{"formula": "isolated neutral Ir–Ir atom pair", "case": "CM-frame energies, classical scattering off the repulsive wall of the lowest electronic state found", "xc": "scalar-relativistic Hartree-Fock", "remark": "not checked against measurements", "momentum-transport cross section for collisions at 100 eV [Å²]": 5.32, "momentum-transport cross section for collisions at 300 eV [Å²]": 3.64, "momentum-transport cross section for collisions at 1000 eV [Å²]": 2.23, "momentum-transport cross section for collisions at 3000 eV [Å²]": 1.32}
{"formula": "the gas-phase dissociative electron attachment e⁻ + GaHBr → GaH + Br⁻", "xc": "ωB97M-V//ωB97X-D3(BJ)", "remark": "not checked against measurements", "thermochemical onset at 0 K [eV]": -1.00}
{"formula": "the gas-phase dissociation AlCl3(NCMe)⁺ → AlCl2(NCMe)⁺ + Cl", "case": "NCMe: acetonitrile", "xc": "ωB97M-V//ωB97X-D3(BJ)", "remark": "not checked against measurements", "dissociation energy at 0 K [eV]": 1.10}
{"formula": "Si(OH)F2-H + HO2⁻ reaction (Si–H oxidation in water)", "case": "with 3 extra water molecules treated explicitly, 1 mol L⁻¹ etchant, oxidation via a multistep mechanism", "xc": "PBE0-D3(BJ)/SMD//B3LYP-D4", "remark": "this method missed its lab check", "ΔG of the reactant complex vs. separated reactants (25 °C) [kJ mol⁻¹]": -30.6, "free energy of the adduct intermediate relative to the isolated reactants at 25 °C [kJ mol⁻¹]": -41.3, "ΔG(TS2) vs. separated reactants (O–H formation, Si–H and O–O scission, H transfer, 25 °C) [kJ mol⁻¹]": 11.5, "Gibbs energy ΔG of the post-reactive complex relative to the reactants at infinite separation (25 °C) [kJ mol⁻¹]": -484.6}
{"formula": "amorphous Al3O3N", "case": "reaction Al-O + H2O → Al-OH + H-O of one molecule with one Al-O bond, at the bond with the lowest transition state found", "xc": "rev-vdW-DF2 on r2SCAN+rVV10 geometries", "remark": "barely checked against measurements; a learned potential made the glass; probably about 0.2 eV too low, to judge by coupled cluster on molecules; the search is unsure in glasses with a metal; the molecule may have easier ways to react; a higher saddle may lie on the way; includes the molecule's move from another atom, where it may react more easily", "activation energy relative to the molecule's lowest-energy state next to the bond [eV]": 0.19}
{"formula": "a-SiO2 (4.1 OH/nm²)", "case": "reaction APTES → C9H22NO3Si* + H* (by N-H scission, opening one of the surface's Si-O bonds; APTES = (3-aminopropyl)triethoxysilane), simulation cell cross-section 1.45 nm²", "xc": "HSE06-D3(BJ)//r2SCAN+rVV10", "remark": "not checked against measurements; one patch of a glass that a learned potential made; the slab has a lower form", "adsorbed-product state energy with respect to the isolated reactants [eV]": -1.45}
{"formula": "Ga dangling bond back-bonded to three N atoms near the Al2SiO5/GaN(0001) interface", "case": "interface 1 (Al2SiO5 on Ga-polar GaN(0001)), 0.8 Å into the GaN", "xc": "hybrid DFT (HSE06)", "remark": "one site in one model; one charge is only metastable; this method failed its lab check on Si and SiC", "optical (vertical) defect level for charge -1 → 0, referenced to the valence band edge of GaN [eV]": 2.57, "relaxation energy after the vertical transition from charge -1 to 0 [eV]": 0.96, "total mass-weighted displacement, 0/-1 [amu^½ Å]": 3.0}
{"formula": "m-HfO2(-111) chlorinated to 9.2 Cl per nm²", "case": "reaction Hf* + 4 Cl* + 2 CH3CN(g) → Hf vacancy + HfCl4(CH3CN)2(g) at a top Hf atom (originally bonded to 4 O and 3 Cl), 1.31 nm^2 surface supercell", "xc": "HSE06-D3(BJ)//r2SCAN+rVV10", "remark": "not checked against measurements; includes the strain of a crowded layer; may include a rearrangement of the surface", "total reaction energy per atom removed [eV]": 0.55}
{"formula": "dissociation of adsorbed RuH into adsorbed Ru and H on Ru(0001)", "xc": "harmonic transition-state theory on rev-vdW-DF2", "remark": "this method missed its lab check on barriers", "log10 k_fwd (s⁻¹) at 200 °C": 12.0, "log10 k_fwd (s⁻¹) at 300 °C": 12.2, "log10 k_fwd (s⁻¹) at 400 °C": 12.4, "300 °C reverse rate constant per site at unit coverages, log10(k/s⁻¹)": 10.2}
{"formula": "wurtzite gallium nitride", "sg": "#186", "case": "interstitial N, charge 0, spin 1/2, about Cs symmetry, nucleus: N with 1 N at 1.34 Å and 2 Ga at 1.89 Å, part of the defect, 1.34 Å from the atom with the most spin", "xc": "PBEsol on HSE06 geometries", "¹⁴N Fermi contact hyperfine constant [MHz]": 2.46, "¹⁴N anisotropic hyperfine constant b (A∥ = a + 2b) [MHz]": 11.5, "¹⁴N nuclear quadrupole coupling constant [MHz]": -4.93, "local spin population from Voronoi analysis [electrons]": 0.203}
{"formula": "bare Mo(110)", "case": "reaction HfCl4 → HfCl3* + Cl*, 1.12 nm² cell", "xc": "RPBE//r2SCAN+rVV10", "remark": "not checked against measurements; the product is barely a minimum", "adsorbed-product state energy with respect to the isolated reactants [eV]": -0.92}
{"formula": "monoclinic P21/c phase of ZrO2 with 6.25 cat.% Al, a compensating O-vacancy site fraction of 1.56% and an uncompensated one of 1.56%", "case": "cell and ions relaxed to zero stress, single Zr30Al2O62 SQS cell", "xc": "DFT (LDA)", "remark": "not checked against measurements", "pseudocubic short-axis length [Å]": 5.084, "intermediate pseudocubic lattice parameter [Å]": 5.140, "longest pseudocubic lattice parameter [Å]": 5.228}
{"formula": "(100)-oriented Si0.5Ge0.5 (2×1 reconstruction, starting termination of one H per dimer atom, subsequent HCl uptake of 4.9 nm⁻²)", "case": "recoil ejection of Cl from the surface, single trajectory, topmost Cl bonded to 1 surface Si atom and given 4.294 eV of kinetic energy along the outward normal, 1.22 nm² supercell, T = 0 K", "xc": "r2SCAN molecular dynamics", "height of the Cl atom above its initial position at 10.64 fs [Å]": 0.50, "height of the Cl atom above its initial position at 23.37 fs [Å]": 1.02, "height of the Cl atom above its initial position at 38.77 fs [Å]": 1.51, "height of the Cl atom above its initial position at 80.57 fs [Å]": 2.01, "height of the Cl atom above its initial position at 131.17 fs [Å]": 2.50}
{"formula": "amorphous Si44O66 (SiOₓ, x = 1.5)", "case": "reaction Si-Si + HF → Si-F + H-Si of one molecule with one Si-Si bond, at one 2.37 Å bond picked for a low product, with the attacked Si bonded to 3 O and 1 Si, and the leaving Si to 2 O and 2 Si at angles of 99°, 109° and 117° to the bond", "xc": "r2SCAN+rVV10", "remark": "the glass is a bond-switching model; other bonds change too", "change in zero-point energy from the isolated gas molecule and empty glass to the transition state [eV]": -0.04}
{"formula": "Sn-doped GaN (P63mc, 2.78% of Ga sites substituted, 1.2×10²¹ cm⁻³)", "case": "periodic dopants in charge state q = 0, undoped lattice parameters from r2SCAN, w/o SOC", "xc": "HSE06 on r2SCAN geometries", "remark": "this method missed its lab check", "calculated Eg(charged) − Eg(neutral) for the undoped host with as many extra electrons in jellium [eV]": -0.132, "optical bandgap increase of the undoped host with as many excess electrons in a homogeneous neutralizing background [eV]": 1.437, "electron optical effective mass (undoped host, same electron concentration, jellium background) [mₑ]": 0.436, "bare free-carrier plasmon energy of the impurity-free host with the same number of added electrons in jellium [eV]": 1.96}
{"formula": "clean Si(001)-2×1", "case": "reaction N (adatom) + Si (top layer) → N (top layer) + Si (adatom) (an adatom's exchange into the top layer), 2.36 nm² cell", "xc": "RPBE//r2SCAN+rVV10", "remark": "not checked against measurements; a bare dimer is flat rather than buckled in some state; its electronic state is in doubt", "activation energy [eV]": 0.93, "reverse activation barrier Ea(rev) [eV]": 0.35}
{"formula": "gas-phase dissociative attachment (e + Ge(OH)3 → OH⁻ + Ge(OH)2)", "xc": "PBE0-D3(BJ)//ωB97X-D3(BJ)", "remark": "not checked against measurements", "thermochemical onset at 0 K [eV]": 0.50}
{"formula": "C dangling bond back-bonded to three Si atoms near the Al2O3/4H-SiC(0001) interface", "case": "1.1 Å from the Al2O3/4H-SiC(000-1) C-face interface (interface 2), on the 4H-SiC side", "xc": "hybrid DFT (HSE06)", "remark": "one site in one model; this method failed its lab check", "position of the 0/-1 charge transition level relative to the valence-band maximum of 4H-SiC [eV]": 1.27}
{"formula": "the aqueous equilibrium [MoO4]²⁻ + C2H4O2 ⇌ [MoO3(C2H3O2)(OH)]²⁻", "case": "ligand, in any protonation state: acetate", "xc": "r2SCAN-D4/SMD//B3LYP-D4 with 12 explicit outer waters", "remark": "not checked against measurements, and ωB97M-V/SMD's mean absolute error on binding constants is 1.8 log units; a species often fell apart among outer waters", "base-10 logarithm of the equilibrium constant at 25 °C": -3.1}
{"formula": "α-AlF3(01-12) with one added AlF3 unit", "case": "reaction Al* + F* + Al(CH3)3(g) → Al(CH3)* + AlF(CH3)2(g) at the added Al atom (originally bonded to 5 F), 1.92 nm² cell", "xc": "RPBE//r2SCAN+rVV10", "remark": "not checked against measurements", "reaction energy of the ligand's uptake [eV]": -0.35}
{"formula": "polar orthorhombic (Pca21) ZrO2 with Ba on 3.12% of the cation sites and compensating vacancies on 1.56% of the O sites", "case": "(111) film at -1% biaxial strain, one quasi-random Zr31BaO63 cell, uniform polarization reversal with the polar and spacer layers swapping roles", "xc": "DFT (r2SCAN)", "remark": "not checked against measurements", "transition-state energy for polarization switching, relative to the initial polar state [meV per formula unit]": 49.1, "total energy change on polarization reversal with the dopant configuration frozen [meV per formula unit]": 32.7, "½ΔP on switching, c-axis component [μC/cm2]": 48.1}
{"formula": "TaNBr4* + H* → TaNBr3* + HBr* on the N-terminated ε-TaN(10-11) surface", "xc": "optB88-vdW//rev-vdW-DF2", "remark": "the same calculation in rev-vdW-DF2 missed its lab check; close to its periodic image, so may depend on the cell's size; the barrier may be far too high, as the path may not begin at the reactant's lowest pose; only an estimate, as no saddle converged", "E_act vs. separately adsorbed reactants [eV]": 3.36}
{"formula": "gaseous Cu(OH)(dmap)", "case": "name: (1-dimethylamino-2-propoxo)(hydroxo)copper", "xc": "binary-encounter-Bethe (BEB) theory on Hartree-Fock orbitals with an ωB97M-V threshold", "remark": "not checked against measurements; Hartree-Fock's electronic state may differ from DFT's", "total electron-impact ionization cross section Q_ion(70 eV) [Å²]": 19.5, "total electron-impact ionization cross section Q_ion(100 eV) [Å²]": 19.8, "total electron-impact ionization cross section Q_ion(200 eV) [Å²]": 16.9, "total electron-impact ionization cross section Q_ion(500 eV) [Å²]": 10.6, "total electron-impact ionization cross section Q_ion(1000 eV) [Å²]": 6.62}
{"formula": "gas-phase abstraction pathway from MoO2I2 + SiH3 to MoO2I + SiH3I", "xc": "collision-limit rate theory on PBE0-D3(BJ)//ωB97X-D3(BJ)", "remark": "not checked against measurements; no saddle was found, and the real rate may be far lower", "log10 of an upper limit on the rate constant (cm³ molecule⁻¹ s⁻¹) at 100 °C in the high-pressure limit": -9.4, "log10 of an upper limit on the rate constant (cm³ molecule⁻¹ s⁻¹) at 200 °C in the high-pressure limit": -9.3, "log10 of an upper limit on the rate constant (cm³ molecule⁻¹ s⁻¹) at 300 °C in the high-pressure limit": -9.3, "log10 of an upper limit on the rate constant (cm³ molecule⁻¹ s⁻¹) at 400 °C in the high-pressure limit": -9.3}
{"formula": "the gas-phase dissociative ionization e⁻ + InMe2Et → InMe2⁺ + C2H5 + 2 e⁻", "xc": "PBE0-D3(BJ)//ωB97X-D3(BJ)", "remark": "not checked against measurements", "thermochemical onset at 0 K [eV]": 8.15}
{"formula": "In-Ga-Zn oxide (amorphous, 1:3:2 metal atomic ratio)", "case": "O atom (bonded to 1 In and 2 Ga; 3.97 Å from the defect) at an O vacancy holding two H (charge +2; as one H on metal and a hydroxyl; the missing O was bonded to 1 Ga and 3 Zn; nearest metals Ga at 1.7 Å, Zn at 2.1 Å, Zn at 2.2 Å, Zn at 2.7 Å and Ga at 3.0 Å)", "xc": "DFT (r2SCAN)", "remark": "such values missed their lab check; a learned potential made the glass; includes a lasting rearrangement of the glass", "¹⁷O QCC (C_Q) [MHz]": 5.75, "η (EFG)": 0.33}
{"formula": "2H-molybdenum disulphide", "case": "Co interstitial", "xc": "DD-RSH-CAM", "remark": "a lower state may be missing; this method missed its lab check on levels", "zero-phonon transition energy for electron capture by the q = +2 defect [eV]": 0.81, "dFC (electron capture, initial charge state +2) [eV]": 0.07, "luminescence band maximum for radiative capture of an electron by the defect with charge +2 [eV]": 0.74, "FWHM at 300 K of the luminescence from electron capture by a centre of charge +2 [eV]": 0.14}
{"formula": "reaction AlH3(N(CH3)3)* → AlH2(N(CH3)3)* + H* on Al-terminated θ-CuAl2(001) precovered with 21.9 Cu per nm²", "case": "cell cross-section 1.46 nm^2", "xc": "optB88-vdW//rev-vdW-DF2", "remark": "the same calculation in rev-vdW-DF2 missed its lab check on clean surfaces' barriers; the surface itself rearranges; the layer rearranges into a lower form than its reference; an adsorbed state may be short-lived; it may split as it lands; the layer has a lower arrangement that the search missed; the barrier may be far too high, as the path may not begin at the reactant's lowest pose; counts from the reactant's rearranged layer; the top may be too high, as its layer is in a higher form than the reactant's; the layer is metastable", "Ea from the adsorbed reactant [eV]": 0.76}
{"formula": "interstitial H near the interface of Si4O5N2 on Si(001)", "case": "4.3 Å into the amorphous Si4O5N2 from interface 1, bonded to 1 N at charge +1, bonded to 1 Si at charge -1", "xc": "hybrid DFT (HSE06)", "remark": "one site in one model; one charge is only metastable; this method missed its lab check; includes rebonding", "total mass-weighted displacement, +1/0 [amu^½ Å]": 3.8}
{"formula": "IGZO (InGaZnO4)", "sg": "#10", "case": "interstitial In, ordered cation arrangement, most stable geometry at each charge q", "xc": "hybrid DFT (HSE06)", "remark": "not checked against measurements", "formation energy relative to the unstrained crystal at -1.5% hydrostatic volume strain, charge +3, Fermi energy at the valence band edge [meV]": 518, "formation energy relative to the unstrained crystal at +1.5% hydrostatic volume strain, charge +3, Fermi energy at the valence band edge [meV]": -499, "E_form(ε_biax = -2%) − E_form(ε_biax = 0), (001) plane, q = +3, EF = EV [meV]": -432, "E_form(ε_biax = +2%) − E_form(ε_biax = 0), (001) plane, q = +3, EF = EV [meV]": 446, "change in defect formation energy at -1% strain under uniaxial stress along [100], charge state +3, Fermi level at the VBM [meV]": -20, "change in defect formation energy at +1% strain under uniaxial stress along [100], charge state +3, Fermi level at the VBM [meV]": 12}
{"formula": "SnHCl + H⁻ channel of DEA to gaseous SnH2Cl", "xc": "ωB97M-V//ωB97X-D3(BJ)", "remark": "not checked against measurements", "thermochemical onset at 0 K [eV]": 0.83}
{"formula": "O on S's site in free-standing monolayer 1T-ZrS2", "xc": "hybrid DFT (HSE06)", "ground-state charge for electron chemical potential at midgap [e]": 0.00, "one and only stable charge state [e]": 0.00}